DFT results

## β-Si3N4(0001) surface with 6.0 Cl atoms and 6.0 NH groups per nm², etch step (*N)2(*NH)SiCl + HCl(g) → (*N)2SiCl2···*NH2 (HCl adding across the Si-N back bond (to *NH)), 1.50 nm² cell
r²SCAN+rVV10 results
Δμz per cell (TS − initial surface, z pointing out of the surface): -0.46 e Å
μ⊥(products adsorbed) − μ⊥(initial surface) per cell, positive toward the vacuum: -0.26 e Å

## Si(CH3)3N(CH3)2(ads) on clean Pd(111), coverage 0.95 per nm², intact
r²SCAN+rVV10 results
min. d(N–Pd), adsorbate N to surface Pd: 2.28 Å
maximum change in Si–N bond length upon adsorption: 0.082 Å
maximum change in C–N bond length upon adsorption: 0.030 Å
maximum change in Si–C bond length upon adsorption: -0.018 Å

## the gas-phase protolysis SiF4 + HI → SiF3I + HF
r²SCAN-D4//ωB97X-D3(BJ) results
remark: the same calculation in ωB97M-V missed its lab check on activation energies
activation enthalpy at 298 K relative to the separated reactants on the singlet surface: 159.9 kJ mol⁻¹

## reaction Co(CH2CHCH2)* → Co* + CH2CHCH2* on Co/Si-terminated CoSi(100) precovered with 15.4 Si per nm², 1.17 nm² cell
optB88-vdW//rev-vdW-DF2 results
remark: this method puts whole depositions too far uphill; the surface itself rearranges; the layer rearranges into a higher form than its reference, and a lower one may exist
reaction energy with each species adsorbed separately: -1.25 eV

## BH2OC(CH3)(CHC(CH3)(O)) on Rh(111)
optB88-vdW//rev-vdW-DF2 results
remark: the same calculation in rev-vdW-DF2 missed its lab check on binding energies; some starts fell apart, so it may be short-lived
ΔG_ads (harmonic approximation, 200 °C, 10 Pa): -0.31 eV
ΔG_ads (harmonic approximation, 300 °C, 10 Pa): 0.00 eV
ΔG_ads (harmonic approximation, 400 °C, 10 Pa): 0.30 eV

## Σ53 (950)[001] symmetric tilt grain boundary in bcc W
LAK + Landauer transport results
remark: the same calculation in r2SCAN missed its lab check
specific resistance: 1.50 fΩ m²
mean electron reflectivity: 52.6 %
area-normalised Landauer conductance, G/A: 0.3510 ×10¹⁵ S/m²

## IrF6(g) + 3 SiH(CH3)3(g) → Ir(s) + 3 SiF(CH3)3(g) + 3 HF(g)
RPBE//rev-vdW-DF2 results
remark: this method missed its lab check, putting depositions too far uphill
reaction energy (electronic): -9.69 eV
reaction free energy ΔG(T = 200 °C, pi = 1 bar for each gas): -10.89 eV
reaction free energy ΔG(T = 300 °C, pi = 1 bar for each gas): -11.17 eV
reaction free energy ΔG(T = 400 °C, pi = 1 bar for each gas): -11.45 eV

## gas-phase dissociation GaF3(PMe3)⁺ (in loosely held pieces) → GaF3⁺ + PMe3
ωB97M-V//ωB97X-D3(BJ) results
remark: not checked against measurements
energy of dissociation at 0 K: 6.30 eV

## Mo(110) with one threefold-site O atom per two top-layer Mo atoms (2×1 periodicity), reacted GeH4 (split into GeH3 (on Mo) and H (on Mo)), coverage 0.89 per nm²
r²SCAN on r²SCAN+rVV10 geometries results
remark: other products may be lower
surface work function in the presence of the adsorbate: 5.00 eV

## isolated neutral Mg–La diatomic system, lowest electronic state found, relative to the separate atoms
scalar-relativistic MP2 results
remark: not checked against measurements
interaction potential at an internuclear distance of 0.6 Å: 733.0 eV
interaction potential at an internuclear distance of 0.7 Å: 443.8 eV
interaction potential at an internuclear distance of 0.8 Å: 274.7 eV
interaction potential at an internuclear distance of 0.9 Å: 178.7 eV
interaction potential at an internuclear distance of 1 Å: 122.9 eV
interaction potential at an internuclear distance of 1.1 Å: 88.27 eV

## [In(H2O)6]^3+ + C2H6O2 <=> [In(C2H6O2)(H2O)5]^3+ + H2O (aqueous), ligand, in any protonation state: ethylene glycol
LC-ωPBE-D3(BJ)/SMD//B3LYP-D4 with no outer waters results
remark: the same calculation in ωB97M-V/SMD missed its lab check; the method's mean absolute error on like measurements is 8.8 log units
log K for binding at 25 °C: -0.6

## gas-phase dissociative ionization e⁻ + Te(tBu)F → TeF + tBu⁺ + 2 e⁻
r²SCAN-D4//ωB97X-D3(BJ) results
remark: not checked against measurements
thermochemical threshold Eth(0 K): 8.67 eV

## 1 ML H(fcc)/Ru(0001), C atom (in C6H16N, which has no bond to the surface; bonded to 3 H and C; one of 3 alike) of reacted NEt3 (turned into C6H16N (with H from the slab, with no bond to the surface)), coverage 0.99 per nm²
r²SCAN ΔSCF on r²SCAN+rVV10 geometries results
remark: not checked against measurements; other products may be lower
initial-state part of the C 1s shift (relative to C bonded to 3 H and C in gaseous NEt3, after adding the adsorbate-free surface's work function): 2.47 eV

## elementary step Si2H6_ad → 2 SiH3_ad on Si-terminated Mo3Si(110)
RPBE//rev-vdW-DF2 results
remark: an earlier saddle may be higher
transition-state energy relative to the gas-phase reactant: -0.71 eV

## decomposition of adsorbed Co(CO)4 to adsorbed Co(CO)3 and adsorbed CO on the Co(0001) surface
harmonic transition-state theory on rev-vdW-DF2 results
remark: this method missed its lab check on barriers; it probably has a faster way to split; further bonds break past the saddle
log10 of the reactive sticking probability at 300 °C: 0.0

## intermetallic LaAg2 in Imma, r2SCAN structure, axes a < b < c
HSE06 + Boltzmann transport with a constant mean free path results
remark: the same calculation in r2SCAN missed its lab check
nH(295 K) from the magnitude of the mean Hall coefficient: 11.4 ×10²² cm⁻³
carrier Hall mobility normalised to a mean free path of 1 nm at 295 K: 0.355 cm²/(V s)

## monoclinic ZrO2 in P21/c, N on O's site next to interstitial H, charge 0, at a 3-fold site of O, C1 symmetry, atom: the defect's N, with 1 H, 3 Zr and 2 O as neighbours
r2SCAN meta-GGA results
highest single-atom vibrational wavenumber with all other atoms frozen: 899 cm^-1
single-atom vibrational frequency along the axis of intermediate stiffness with all other atoms frozen: 695 cm^-1
ν̃_E (softest axis, all other atoms fixed): 513 cm^-1

## SiO2/4H-SiC stack with (0001) and (000-1) interfaces (model 4), C atom (bonded to 1 N at 1.56 Å and 3 Si at 1.93 to 1.95 Å; bonded to the added N; 1.3 Å into the 4H-SiC from the interface at the Si face (0001) of 4H-SiC) at a C dangling bond (backed by three C, a C on a Si site of the top layer) with N in place of the C (charge 0; 0.9 Å into the 4H-SiC from the interface at the Si face (0001) of 4H-SiC) in a stack
PBEsol ΔSCF on HSE06 geometries results
remark: atoms' shifts narrowly missed their lab check; one small model of the interface
defect-induced shift in the C 1s binding energy of the same atom: 0.63 eV
initial-state contribution to the C 1s core-level shift relative to the same atom without the defect: 0.71 eV
ΔEB^final(C 1s), screening term only, vs. the same atom without the defect: -0.08 eV

## InGaZnO4 (amorphous, low density, 5.53 g/cm³), Zn atom (bonded to 4 O and 1 H; to 4 O without the defect; 1.79 Å from the defect) at an O vacancy holding one H (charge +1; as H on metal; the missing O was bonded to 1 Ga and 2 Zn; nearest metals Ga at 1.7 Å, Zn at 1.8 Å, Zn at 2.4 Å, Zn at 3.3 Å and Zn at 3.4 Å)
r2SCAN meta-GGA results
remark: not checked against measurements; a learned potential made the glass; without the cell's charged background, about 0.2 eV higher per unit of positive charge; with the core hole its sign may differ
initial-state Zn 1s core-level binding energy shift relative to the Zn average in the defect-free film: 0.74 eV
Zn 1s binding energy shift in the initial-state approximation, relative to the same atom without the defect: 0.45 eV

## hydrogen-passivated (2×1) reconstruction of the silicon (001) surface, outside the reaction site, reaction Br* + H* → HBr(g) (recombinative desorption) at the two atoms of one dimer (Si-Br and Si-H), 2.36 nm² cell
rev-vdW-DF2//r²SCAN+rVV10 results
remark: not checked against measurements
reaction energy with products at infinite separation: 2.89 eV
energy change of reaction up to the adsorbed products: 2.55 eV
energy of desorption of the gaseous product: 0.34 eV

## monoclinic P21/c HfO2 doped with 25% Sn on the cation sites, stress-free, one quasi-random Hf24Sn8O64 cell
DFT-LDA results
remark: not checked against measurements
energy above the polar orthorhombic phase (Pca2_1): -33.2 meV per formula unit

## clean (111) facet of Cu, reaction 2 C6H5S* → (C6H5S)2 at a full inhibitor layer of benzenethiol (bound by PhSH → C6H5S* + ½ H2; 5.4 per nm²), 1.48 nm² cell
rev-vdW-DF2//r²SCAN+rVV10 results
remark: r2SCAN+rVV10 missed its lab check on layers' densities and losses; from a constrained structure, not a true saddle
activation barrier: 1.60 eV

## fluorinated α-phase Al2O3(0001) with 15.3 F per square nanometre, reaction Al* + F* + CH3COOH(g) → Al(CH3COO)* + HF(g) at a top Al atom (originally bonded to 3 O and 3 F), 1.37 nm² cell
RPBE//r²SCAN+rVV10 results
remark: not checked against measurements
ΔE_uptake of the ligand: 1.18 eV

## anatase TiO2(101) without adsorbates, etch step *TiF + HF(g) → *TiF-F + H (on 1 O) (HF splitting its H-F bond; once the site has reacted with 1 HF), 1.16 nm² cell
r²SCAN+rVV10 results
d_Ti-F (new bond, product): 1.92 Å

## 4H-SiC, Si-site W (WSi), 4H polytype, quasi-cubic (k) Si site, charge +2, no free-carrier scattering, 1e20 defects/cm³, averaged over directions
HSE06 (partly with r²SCAN force constants) + T-matrix and Boltzmann transport results
remark: the same calculation in r2SCAN missed its lab check on dopants that give free carriers; from a small supercell, whose images affect the defect strongly
κL (300 K, defect mass perturbation only): 147 W/m·K

## SiH2Cl adsorbed on Si-terminated hexagonal MoSi2(10-11)
rev-vdW-DF2 results
remark: a pose with a barely broken bond is lower; some starts fell apart, so it may be short-lived
minimum bond length from adsorbed-species silicon to surface molybdenum: 2.58 Å
shortest Si_ads–Si_surf distance: 2.73 Å
minimum bond length from adsorbed-species hydrogen to surface molybdenum: 1.79 Å
max. Si-H bond length (adsorbate): 1.82 Å
silicon–chlorine bond length in the adsorbate: 2.17 Å

## gaseous Pd(OAc)2⁺, cation of: bis(acetato)palladium
ωB97M-V//ωB97X-D3(BJ) results
spin multiplicity of the ground state: 2

## ferroelectric orthorhombic HfO2, hafnium–oxygen divacancy (VHf–VO), in its lowest form at each charge
HSE06 hybrid DFT results
remark: not checked against measurements
formation energy change ΔE_form at the VBM for defect charge -2 and a -1.5% hydrostatic change in cell volume: 120 meV
formation energy change ΔE_form at the VBM for defect charge -2 and a +1.5% hydrostatic change in cell volume: -132 meV
formation energy at -2% (001) biaxial strain relative to the unstrained crystal, charge state -2, Fermi level at the valence band maximum: -134 meV
formation energy at +2% (001) biaxial strain relative to the unstrained crystal, charge state -2, Fermi level at the valence band maximum: -112 meV
change in defect formation energy at -1% strain under uniaxial stress along [100], charge state -2, Fermi level at the VBM: -26 meV
change in defect formation energy at +1% strain under uniaxial stress along [100], charge state -2, Fermi level at the VBM: 10 meV

## gas-phase reaction Zn(SiCl3)Cl → ZnCl + SiCl3
ωB97M-V//PBE0-D3(BJ) results
bond dissociation enthalpy at 298 K: 300.5 kJ mol⁻¹
reaction Gibbs free energy at 298 K and 1 bar: 252 kJ mol⁻¹
reaction Gibbs free energy at 500 K and 1 bar: 216 kJ mol⁻¹
reaction Gibbs free energy at 700 K and 1 bar: 181 kJ mol⁻¹

## a (111) superlattice of perovskite SrTiO3 and CaTiO3, 1 and 1 cation planes in turn, stress-free, space group Pmn21
DD-PBE0 on r²SCAN+rVV10 geometries results
remark: not checked against measurements
computed band-gap energy: 3.7 eV

## Ge(NH2)2 + F⁺ + 2e⁻ channel in the electron ionization of gas-phase GeF(NH2)2
PBE0-D3(BJ)//ωB97X-D3(BJ) results
remark: not checked against measurements
thermochemical threshold Eth(0 K): 20.70 eV

## H⁺ release from [Ce(C2HO4)(H2O)7]²⁺ yielding [Ce(C2O4)(H2O)6]⁺ + H2O in water, ligand, in any protonation state: oxalate
ωB97M-V/SMD//B3LYP-D4 with no outer waters and a literature proton hydration energy results
remark: this method missed its lab check; the method's mean absolute error on like measurements is 4.1 log units
−log Ka at 25 °C: -2.2
standard Gibbs energy of reaction (ΔrG°) at 25 °C: -12.7 kJ mol⁻¹